First-principles data

| crystal | symmetry | theory | volume [Å^3/atom] |
|---|---|---|---|
| Hg4Ti6Ta4O25 | C2 | r²SCAN+U | 12.6 |